Computed values

bare monoclinic-phase HfO2 (-111) substrate, C atom (in C3H9OSi; bonded to 3 H and Si; C-Si 1.88 Å) of reacted SiMe3(OH) (split into C3H9OSi (on Hf) and H (on O)), coverage 0.76 per nm² / r2SCAN+rVV10 (remark: other products may be lower) / C-H bond length (min): 1.09 angstrom / largest bond length d(C–H): 1.10 angstrom / z − z(top heavy atom of the adsorbate-free surface): 1.7 angstrom
bare Cu(100), C atom (bonded to 3 H and N; one of 2 alike) of intact adsorbed SiMe3(NMe2), coverage 0.99 per nm² / r2SCAN+rVV10 / C-H bond length (min): 1.09 angstrom / largest bond length d(C–H): 1.10 angstrom / interatomic distance between bonded C and N atoms: 1.48 angstrom / z − z(top heavy atom of the adsorbate-free surface): 2.8 angstrom
(100) surface of Si0.5Ge0.5 with each dimer capped by OH at silicon and H at germanium, the groups alternating sides along the row, C atom (in C8H25HfN4; bonded to 3 H and N; C-N 1.46 Å; one of 2 alike) of reacted Hf(NMe2)4 (turned into C8H25HfN4 (with H from the slab, on O)), coverage 0.82 per nm² / r2SCAN+rVV10 (remark: one random arrangement of the alloy; other products may be lower) / C-H bond length (min): 1.09 angstrom / largest bond length d(C–H): 1.10 angstrom / z − z(top heavy atom of the adsorbate-free surface): 2.7 angstrom
hydroxylated wz-ZnO(0001) (5.6 μ-OH nm⁻²), C atom (in C7H19N2Sn; bonded to 3 H and C; one of 2 alike) of the adsorbed product of the step O-H* + Sn(iPr)(NMe2)3 → O-Sn(iPr)(NMe2)2* + HNMe2, coverage 0.92 per nm² / r2SCAN+rVV10 (remark: the slab has an unscreened polarization field; the product may have lower forms) / C-H bond length (min): 1.09 angstrom / largest bond length d(C–H): 1.10 angstrom / d(C–C): 1.53 angstrom / z − z(top heavy atom of the adsorbate-free surface): 4.0 angstrom
bare C54-phase TiSi2(001), C atom (bonded to 3 H and N; one of 4 alike) of intact adsorbed Hf(NEtMe)4, coverage 0.64 per nm² / r2SCAN+rVV10 (remark: the thin slab distorts; the surface is metastable, as it has a lower form) / C-H bond length (min): 1.09 angstrom / largest bond length d(C–H): 1.10 angstrom / interatomic distance between bonded C and N atoms: 1.48 angstrom / z − z(top heavy atom of the adsorbate-free surface): 2.9 angstrom
low-cristobalite SiO2 (101) facet terminated by single silanols at 4.9/nm², C atom (in a molecule with no bond to the surface; bonded to 3 H and N; one of 8 alike) of intact adsorbed Zr(NMe2)4, coverage 0.61 per nm² / r2SCAN+rVV10 (remark: at best metastable, as a reacted form is lower) / C-H bond length (min): 1.09 angstrom / largest bond length d(C–H): 1.10 angstrom / interatomic distance between bonded C and N atoms: 1.45 angstrom / z − z(top heavy atom of the adsorbate-free surface): 1.9 angstrom
bare Ru(0001), C atom (bonded to 3 H and C) of intact adsorbed HNEtMe, coverage 0.99 per nm² / r2SCAN+rVV10 / C-H bond length (min): 1.09 angstrom / largest bond length d(C–H): 1.11 angstrom / d(C–C): 1.51 angstrom / z − z(top heavy atom of the adsorbate-free surface): 3.2 angstrom
bare TiN (100) substrate, C atom (in CH3; bonded to 3 H, and to Ti of the surface; one of 2 alike) of the adsorbed product of the step AlMe2* → AlMe* + Me* (earlier: AlMe3 monomer dissociates at its bond to Me), coverage 0.86 per nm² / r2SCAN+rVV10 (remark: the program warned about the relaxation's electronic state; the product may have lower forms) / C-H bond length (min): 1.09 angstrom / largest bond length d(C–H): 1.10 angstrom / carbon–titanium bond distance to the surface: 2.14 angstrom / z − z(top heavy atom of the adsorbate-free surface): 2.3 angstrom
hydroxylated α-Al2O3(0001) termination with 15.3 μ-OH/nm², C atom (in C9H24HfN3; bonded to 3 H and C; one of 3 alike) of the adsorbed product of the step O-H* + Hf(NEtMe)4 → O-Hf(NEtMe)3* + HNEtMe, coverage 0.73 per nm² / r2SCAN+rVV10 (remark: the product may have lower forms) / C-H bond length (min): 1.09 angstrom / largest bond length d(C–H): 1.10 angstrom